Formula  Space group  Theory  Remark  Heat of formation [eV per atom]
orthorhombic Rh<sub>3</sub>Ru<sub>4</sub>Ti  Pmm2  DFT-PBEsol  -  -0.2
monoclinic CaCuF<sub>5</sub>  C2/c  DFT-PBEsol  not the ground state; doubtful  -2.4
ZrRu2SiGe  I4mm  LAK  -  -0.7
Hf5Te4  I4/m  SOGGA  doubtful: it includes the strain energy of another functional's geometry  -0.7
orthorhombic Hf<sub>5</sub>ZrAlAs<sub>2</sub>  Amm2  DFT (LDA)  doubtful: it includes the strain energy of another functional's geometry  -0.7
Sc3GeTe2  C2/c  PET-OMat-S (machine-learned potential)  -  -1.1
tetragonal calcium indium sulfide  I422  DFT-r2SCAN  -  -1.1
MgAgCu2  I4/mmm  DFT-HSE06  doubtful: it includes the strain energy of another functional's geometry  -0.1
tetragonal MgSc<sub>3</sub>Ru<sub>2</sub>  P4/mmm  PET-MAD-S 1.6 (machine-learned potential)  -  -0.5
orthorhombic InSn<sub>5</sub>  Cmmm  DFT-r2SCAN  -  0.2
monoclinic BeZn<sub>2</sub>Hg<sub>2</sub>Te<sub>5</sub>  Pm  WC  doubtful: it includes the strain energy of another functional's geometry  -0.2
hexagonal Ba<sub>2</sub>Al  P-62m  MACE-MPA-0 (machine-learned potential)  -  0.0